Computed values

Ga2Y4O (#139) was studied in r²SCAN, for the best-conducting or the mean polarisation (remark: above a zero of ε1 at 0.38 eV that is too damped to count), where its lowest plasmon energy ħω_p (highest-conductivity or averaged polarization) equals 12.89 eV. Sc2(SO4)(SeO3)2 (P21/c) (no spin) was studied in r²SCAN+rVV10, where its V/N equals 13.7 Å^3/atom. Within hybrid DFT (HSE06), VMn2O5 (#15) is found to have a theoretical band gap E_g of 1.55 eV. Within Boltzmann equation in r²SCAN, AlInCu2Se4 (#82) is found to have a ratio of coherence conductivity κ_c to total lattice thermal conductivity κ_L at 300 K (BTE with the r2SCAN functional) of 2.14 %, a r2SCAN anisotropy ratio (max/min) of the lattice thermal conductivity κ_L at 300 K of 1.03, a minimum over directions of the r2SCAN lattice thermal conductivity (LTC) at 300 K of 5.07 W/(m·K), an average frequency-normalised phonon broadening at 300 K at the r2SCAN level of 2.4 % and an average κ_L at 300 K (BTE, r2SCAN) of 5.12 W/(m·K). InZn2CuSe4 (#121) was studied in ensemble Monte Carlo (on r²SCAN's valleys corrected by HSE06), where its average electron transit velocity for the first 50 nm traveled in a 100 kV/cm field equals 4.04 10⁷ cm/s and its electron v_d (100 kV/cm) equals 0.69 10⁷ cm/s. Within DFT (r2SCAN), In2Cd4O7 (#194) is found to have an ω_max(Γ) without LO-TO splitting of 578 cm-1. Within a learned potential, Cu2CdSnTe2Se2 (C2) (pair: Se Te) is found to have a ML-potential energy change for the most favourable interchange of two atoms (ML-relaxed cells, not DFT-relaxed) of 0.05 eV and a MLIP energy of the most stable alternative ordering relative to the crystal (smallest cells, or any cell if clearly below the crystal, relaxed with the MLIP but not DFT) of 8 meV per atom. Within r²SCAN, static, by perturbation theory, Na2SiS3 (#36) is found to have a largest zero-frequency second-harmonic coefficient d for co-polarized fields of 4.39 pm/V and a static powder d_eff of 2.42 pm/V. Within DFT (r2SCAN), NbGe2 (#180) is found to have a hardening of the highest Raman-active phonon for 1% linear compression of 12.9 cm-1. SnHf3(114) surface (#139) was studied in DFT (r2SCAN), where its γ_surf equals 1.82 J m⁻². Within DFT-PBEsol, TaSr3As3O (#62) (temperature: 300) is found to have a phonon thermal conductivity κ_ph in the best heat-conducting direction at 300 K (Boltzmann transport, PBEsol functional) of 3.92 W/(m·K), a κ_l,avg (300 K, isotopically pure, BTE, PBEsol) of 3.11 W/(m·K), a relative contribution of four-phonon processes to the scattering of heat-carrying modes at 300 K, from the Boltzmann transport equation with the PBEsol functional of 6.7 %, a PBEsol BTE phonon MFP at 50% thermal conductivity accumulation at 300 K of 30.2 nm, an a-axis lattice thermal conductivity at 300 K (BTE, PBEsol) of 3.92 W/(m·K) and a lattice thermal conductivity along the b axis at 300 K from the Boltzmann transport equation with PBEsol of 3.67 W/(m·K). Within r²SCAN+rVV10, AlMgLiF6 (#150) is found to have a lattice contribution to the thermal conductivity along a at 300 K (Boltzmann transport, r2SCAN functional) of 6.14 W/(m·K), a b-axis κ_l at T = 300 K obtained by solving the BTE with the r²SCAN functional of 6.14 W/(m·K), a c-axis κ_lat at 300 K from first-principles Boltzmann transport (r²SCAN) of 6.28 W/(m·K), a Λ at κ_cum/κ_L = 0.5 (r2SCAN phonon BTE, 300 K) of 25.9 nm, an average lattice thermal conductivity κ_L at 300 K without isotope scattering (Boltzmann transport equation, r2SCAN) of 6.23 W/(m·K) and a four-phonon scattering fraction for heat-carrying modes at 300 K from the Boltzmann transport equation with r2SCAN of 5.3 %. Within hybrid DFT (HSE06), Mo2Ba3O7 (#139) is found to have a theoretical band gap E_g of 1.42 eV. HfBa2O4 (#139) was studied in DFT (r2SCAN), where its maximum directional lattice thermal conductivity at 300 K from the Boltzmann transport equation with r2SCAN equals 5.12 W/(m·K). Within DFT (r2SCAN), IrGeAs(010) surface (#14) is found to have a γ_surf of 1.62 J m⁻². Fe3Ge2 (#187) was studied in DFT (r2SCAN), where its density equals 7.55 g/cm³, its decomposition energy (negative if stable) equals 94 meV per atom, its crystal binding energy relative to isolated atoms equals 4.32 eV/atom and its D(E_F) equals 0.48 per eV per atom. Within DFT (r2SCAN), Zn5MnZr6(100) surface (#71) (NM calculation) is found to have a γ_surf of 1.81 J m⁻². Within DFT (r2SCAN), TiCaGeO5 (#15) is found to have a κ_lat along the highest-conductivity axis (T = 300 K, r²SCAN) of 3.00 W/(m·K). Within hybrid DFT (HSE06), HfSrTeO6 (#149) is found to have a theoretical band gap E_g of 4.61 eV. The (10-11) surface of ScMn6Si6 (P6/mmm) was studied in DFT (r2SCAN), where its electron work function equals 4.66 eV. Within hybrid DFT (HSE06), SnGa4Sb2Te (#121) is found to have a theoretical band gap E_g of 0.77 eV. Sn2HfO4 (#135) was studied in hybrid DFT (HSE06), where its theoretical band gap E_g equals 2.56 eV. TiMnCaNaSi2O8F (#14) was studied in r²SCAN+U, where its theoretical smallest direct band-gap energy E_g,dir equals 2.75 eV. Os (#225) was studied in r²SCAN+DMFT at 600 K with a fixed double counting, paramagnetic, with an assumed rate for phonons (remark: with mostly assumed scattering), where its electrical resistivity at 600 K from dynamical mean-field theory equals 7.00 μΩ·cm and its DMFT Seebeck coefficient at 600 K equals 2.2 μV K⁻¹.